With PBEsol, we obtain for the (001) surface of Pt4Ag (space group C2/m) (6.0 Å film) a DOS near E_F (about ±0.2 eV) of 1.460 states/eV per atom.
With HISS, we obtain for In3Sn (space group I4/mmm) a DOS near E_F (about ±0.2 eV) of 0.382 states/eV per atom and a mean Fermi speed of 15.36 10⁵ m/s.
Calculations on the Ba2SrCa(110) surface (space group F-43m) (9.9 Å thick layer) with r2SCAN+SOC (remark: doubtful) yield a DOS near E_F (about ±0.2 eV) of 1.366 states/eV per atom.
Calculations on the (11-20) surface of Ba3Au (space group R-3m) (6.9 Å film) with PBEsol yield a DOS near E_F (about ±0.2 eV) of 1.365 states/eV per atom.
Calculations on a (100) film of SrPt2ZnGe (about 9 Å thick (on the ordered crystal's own axes)) with PBEsol (remark: doubtful) yield a DOS near E_F (about ±0.2 eV) of 0.443 states/eV per atom.
With PBEsol, we obtain for the (100) surface of AgSO4 (space group I-4) (8.8 Å film) a DOS near E_F (about ±0.2 eV) of 0.595 states/eV per atom.
Calculations on AuCrTe2 (space group R-3m) with OFR2 yield a DOS near E_F (about ±0.2 eV) of 0.106 states/eV per atom, a spin polarization around the Fermi energy of 83.13 % and a largest local magnetic moment (spin contribution) of 3.122 μ_B.
With PBEsol, we obtain for the (110) surface of MnFeAl2 (space group Fm-3m) (8.2 Å film) a DOS near E_F (about ±0.2 eV) of 0.681 states/eV per atom, a spin polarization around the Fermi energy of -38.45 % and a largest local magnetic moment (spin contribution) of 2.838 μ_B.
Calculations on CrZn4 (space group I4/m) with vdW-DF yield a DOS near E_F (about ±0.2 eV) of 0.352 states/eV per atom, a spin polarization around the Fermi energy of -13.02 % and a largest local magnetic moment (spin contribution) of 3.532 μ_B.
Calculations on the (110) surface of TiIrCoAl (space group P4mm) (10.6 Å film) with r2SCAN yield a DOS near E_F (about ±0.2 eV) of 0.394 states/eV per atom.
With vdW-DF3-opt2, we obtain for a (110)-cut slab of MoIr (~10 Å thick ({100} of the parent cubic lattice)) a DOS near E_F (about ±0.2 eV) of 1.020 states/eV per atom.
With HSEsol, we obtain for ZrNbTe4 (space group C2/m) a DOS near E_F (about ±0.2 eV) of 0.439 states/eV per atom.